CeIrCoSi2 (space group I-4m2) / MACE-MPA-0 (machine-learned potential) / lowest optical phonon at the zone centre (negative if imaginary): 113.7 cm⁻¹
CoIn2 (space group Fddd), at 10 GPa / HSE12s / density of states within about 0.4 eV of the Fermi level: 0.405 states/eV per atom